A neutral O vacancy (next to 3 Ca and 3 V) in Ca2VO3 (C2/m) (48-atom cell, from the pure elements) was studied in r²SCAN+D3(BJ)-ATM, where its formation enthalpy equals 6.47 eV.
Within OFR2, a neutral O interstitial in titanium vanadium silicide Ti$_9$VSi$_6$ (P312, No. 149) (relative to the pure elements, supercell of 32 atoms) (remark: doubtful: it includes the strain energy of another functional's geometry) is found to have a formation enthalpy of -5.60 eV.
Neutral antisite Ge on the Se sublattice (site 3 of 5) in ordered GeS$_{0.125}$Se$_{0.875}$ (Cm, No. 8) (relative to the pure elements, supercell of 32 atoms) was studied in SG4 (remark: doubtful: it includes the strain energy of another functional's geometry), where its formation enthalpy equals 1.91 eV.
Within TM, neutral antisite Sb on the In sublattice in BrInO$_4$Sb$_2$ (P4/mmm, No. 123) (relative to the pure elements, supercell of 32 atoms) (remark: doubtful: it includes the strain energy of another functional's geometry) is found to have a formation enthalpy of 1.81 eV.
Within HSE06, the neutral N self-interstitial in yttrium scandium gallium nitride Y$_6$ScGaN$_8$ (P2/m, No. 10) (relative to the pure elements, supercell of 32 atoms) (remark: doubtful: it includes the strain energy of another functional's geometry) is found to have a formation enthalpy of 2.10 eV.
A neutral vacant Pd site (site 2 of 4) in intermetallic Ta$_2$VPd$_9$ (P4/mmm, No. 123) (relative to the pure elements, supercell of 24 atoms) was studied in r2SCAN (remark: not the ground state), where its formation enthalpy equals 2.37 eV.
Within PBEsol, the neutral W self-interstitial in MoS$_7$SeW$_3$ (Pm, No. 6) (relative to the pure elements, supercell of 24 atoms) (remark: doubtful: it includes the strain energy of another functional's geometry) is found to have a formation enthalpy of 3.71 eV.
Within PBEsol, a neutral vacant Ti site in barium titanium oxide Ba$_2$Ti$_2$O$_5$ (P4/mmm, No. 123) (relative to the pure elements, supercell of 36 atoms) is found to have a formation enthalpy of 3.25 eV.
A neutral vacant Sb site in AlGaNSb (Cc, No. 9) (relative to the pure elements, supercell of 40 atoms) was studied in PBEsol, where its formation enthalpy equals 2.17 eV.
A neutral vacant Mo site in intermetallic HfTiMoPd (P4mm, No. 99) (relative to the pure elements, supercell of 32 atoms) was studied in LDA (remark: doubtful: it includes the strain energy of another functional's geometry), where its formation enthalpy equals 2.69 eV.
A neutral Br vacancy (next to 1 Br) in Cs2AuBr7 (I4/mmm) (30-atom cell, from the pure elements) was studied in r2SCAN, where its formation enthalpy equals 1.27 eV.
Within rMS-RPBEl, a neutral Mg vacancy (4-fold site) in CaMg2AsSb (P3m1) (45-atom cell, from the pure elements) (remark: doubtful) is found to have a formation enthalpy of 2.49 eV.
Within LDA, a neutral vacant H site (next to 9 H and 3 Lu) in trigonal H$_3$Lu (H-rich limit, 24-atom supercell) (remark: doubtful: it includes the strain energy of another functional's geometry) is found to have a formation enthalpy of 1.37 eV.
A neutral vacant Si site (site 1 of 3) in O$_8$Si$_3$Ti (Pmmm, No. 47) (relative to the pure elements, supercell of 36 atoms) was studied in r2SCAN, where its formation enthalpy equals 14.71 eV.
Within MACE-MPA-0 (machine-learned potential), neutral antisite Co on the Sc sublattice in intermetallic ScHfIrCo (F$\bar{4}$3m, No. 216) (relative to the pure elements, supercell of 32 atoms) is found to have a formation enthalpy of 2.28 eV.
A neutral Ni-on-Co antisite (site 1 of 3) in Co5Ni2Ga (Amm2) (32-atom cell, from the pure elements) was studied in r²SCAN+rVV10 (remark: doubtful: it includes the strain energy of another functional's geometry), where its formation enthalpy equals 0.00 eV.
A neutral vacant Cd site (site 3 of 3) in intermetallic Rh$_2$Cd$_5$ (Pbam, No. 55) (Rh-rich limit, 28-atom supercell) was studied in PET-OMat-S (machine-learned potential), where its formation enthalpy equals 0.92 eV.
A neutral B interstitial in SrMg6Al2 (P4/mmm) (72-atom cell, from the pure elements) was studied in optB88-vdW (remark: doubtful: it includes the strain energy of another functional's geometry), where its formation enthalpy equals 0.91 eV.
A neutral vacant S site (site 7 of 7) in Hf$_2$S$_7$SeSn$_2$ (Pm, No. 6) (relative to the pure elements, supercell of 24 atoms) was studied in r²SCAN+D3(BJ), where its formation enthalpy equals 2.47 eV.
Within r2SCAN, a neutral vacant Mn site in rubidium manganese phosphide RbMnP (P4/nmm, No. 129) (relative to the pure elements, supercell of 24 atoms) (remark: doubtful: it includes the strain energy of another functional's geometry) is found to have a formation enthalpy of 1.01 eV.
A neutral Si vacancy (site 5 of 8) in GeSi11 (Fmm2) (36-atom cell, Ge-rich) was studied in r2SCAN, where its formation enthalpy equals 3.77 eV.
A neutral vacant S site (next to 1 Cd and 3 Zn) in Cd$_2$S$_3$Te$_3$Zn$_4$ (P3m1, No. 156) (relative to the pure elements, supercell of 48 atoms) was studied in PET-MAD-S 1.6 (machine-learned potential), where its formation enthalpy equals 3.20 eV.
A neutral H vacancy in SrAsH (R3m) (48-atom cell, from the pure elements) was studied in HSE06 (remark: doubtful: it includes the strain energy of another functional's geometry), where its formation enthalpy equals 0.97 eV.
Within PBEsol, a neutral vacant Ge site in zirconium nickel germanide Zr$_4$NiGe (I422, No. 97) (relative to the pure elements, supercell of 24 atoms) is found to have a formation enthalpy of 3.55 eV.